[r2SCAN+SOC] In2LaMgZn (I-4m2), V_In×, 25-atom simulation cell, with respect to the elemental phases (remark: doubtful: it includes the strain energy of another functional's geometry): defect formation energy = 1.1 eV
[HSEsol] Cd2MgSe2Te (11-20) (P3m1), 6.6 Å thick layer: ionization potential = 6.1 eV
[DFT-LDA] CrTa3 (110) (P4/mmm), 4.5 Å thick layer: WF = 4.4 eV
[r2SCAN+SOC] MgRhZr (P4/nmm), Ag_Mg, on 1 of 18 sublattice sites (remark: doubtful: it includes the strain energy of another functional's geometry): ΔE_sub = 0.5 eV
[DFT (PBEsol)] As2CdSn2 (R-3m), Mg_Cd, doped with 14.3% magnesium: average DOS within approximately ±0.4 eV of the Fermi level = 0.308 states/eV per atom
[DFT (PBEsol)] Al3Nb12Sn (Pmmm), V_Al× (site 1 of 2), 32-atom simulation cell, with respect to the elemental phases: defect formation energy = 4.0 eV
[DFT-LDA] anti-CdI2-type OTi2, Nb_Ti, on 1 of 18 sublattice sites (remark: doubtful: it includes the strain energy of another functional's geometry): ΔE_sub = 1.1 eV
[r2SCAN+SOC] BaGe2YZn2 (11-20) (P-3m1), 6.4 Å thick layer: computed band gap Eg = 0.0 eV